Calculated properties

Compound & Symmetry & System & Method & Remark & Substitutional energy [eV] \\
\hline
intermetallic InAl$_{5}$ & P4/mmm & Zn-on-Al substitution (site 1 of 3), 1-in-20 replacement & DFT-HSE06 & doubtful: the k-mesh, or the interpolation on it, may be too coarse & 0.04 \\
HfSiC$_{2}$ & P-4m2 & P-on-Si substitution, 1-in-8 replacement & DFT-PBEsol & - & 0.89 \\
Zr$_{3}$Zn$_{3}$N (zirconium zinc nitride) & Fd-3m & Au-on-Zn substitution (12-fold site), 1-in-12 replacement & vdW-DF & doubtful: it includes the strain energy of another functional's geometry & -0.33 \\
P$_{4}$N$_{3}$Cl$_{11}$ & R3 & O-on-N substitution, 1-in-6 replacement & r²SCAN+rVV10 & doubtful: it includes the strain energy of another functional's geometry & -0.84 \\
intermetallic W$_{2}$Ru$_{5}$Co & Amm2 & Ta-on-W substitution (site 1 of 2), 1-in-8 replacement & rSCAN & doubtful: it includes the strain energy of another functional's geometry & -0.45 \\
K$_{2}$SrBe$_{2}$F$_{8}$ (potassium strontium beryllium fluoride) & R-3m & B-on-Be substitution, 1-in-8 replacement & DFT-HSE06 & doubtful: it includes the strain energy of another functional's geometry & 5.63 \\
pseudobrookite-type aluminum titanate & - & In-on-Al substitution, 1-in-12 replacement & BEEF-vdW & doubtful: it includes the strain energy of another functional's geometry & 4.58 \\
B-vanadium pentoxide & - & Pb-on-vanadium substitution, 1-in-8 replacement & DFT-PBEsol & - & 7.25 \\
RhPt3Al4 & R3 & Zn substituting for Pt, 1 in 12 & MS1 & doubtful: it includes the strain energy of another functional's geometry & 1.32 \\
Ga$_{4}$NP$_{2}$Sb & Pmm2 & Te-on-Sb substitution, 1-in-4 replacement & SOGGA11 & - & -0.35 \\
Sr$_{2}$Zn$_{2}$As$_{3}$ (strontium zinc arsenide) & C2/m & Al-on-Zn substitution (site 1 of 2), 1-in-12 replacement & DFT-HSE06 & - & 0.32 \\
Ta$_{3}$Si (tantalum silicide) & P1 & Sc-on-Ta substitution (4-fold site), 1-in-24 replacement & DFT-HSE06 & doubtful: it includes the strain energy of another functional's geometry & 0.17 \\
Ca$_{2}$MgCu$_{3}$As$_{4}$ (calcium magnesium copper arsenide) & P-4m2 & Zn-on-Cu substitution (4-fold site), 1-in-12 replacement & r²SCAN+rVV10 & doubtful: it includes the strain energy of another functional's geometry & 0.13 \\
intermetallic LaY$_{3}$Ga$_{4}$ & P4/mmm & Pb-on-Ga substitution, 1-in-16 replacement & DFT-PBEsol & - & 0.39 \\
D03 triiron silicide & - & Co-on-Si substitution, 1-in-8 replacement & PET-OMat-S (machine-learned potential) & - & 1.65 \\
Pb$_{2}$GeBr$_{6}$ & P-31m & Sb-on-Pb substitution, 1-in-6 replacement & DFT (LDA) & doubtful: it includes the strain energy of another functional's geometry & 2.21 \\